First-principles data

## HO2Sc (Cmc2_1), at p = 4 GPa
r2SCAN+D3(BJ) results
volume: 10.0 Å^3/atom

## Sc5InN6 (C2/m), +1% biaxial strain in the (001) plane
SevenNet-l3i5 (machine-learned potential) results
volume: 11.9 Å^3/atom